InScSiGeO₇ in No. 1 was studied in DFT (PBEsol) (remark: doubtful), where its average nearest-neighbor distance around Ge (CN = 4) equals 1.754 Å.
Within DFT (PBE), AlGaGeO₅ in No. 7 is found to have an average nearest-neighbor distance around Ge (CN = 4) of 1.772 Å.